{"compound": "Mn2AlAu", "space_group": "P4/mmm", "method": "PET-OMat-S (machine-learned potential)", "heat of formation [eV per atom]": -0.19}
{"compound": "Cd3SbI3", "space_group": "Pm", "method": "r2SCAN", "G_H [GPa]": 5.87, "isotropic Young's modulus in the Voigt–Reuss–Hill (VRH) scheme [GPa]": 15.48, "VRH Poisson's ratio": 0.317, "polycrystalline P-wave velocity [km s⁻¹]": 2.142, "transverse wave speed c_T in a polycrystalline solid [km s⁻¹]": 1.108}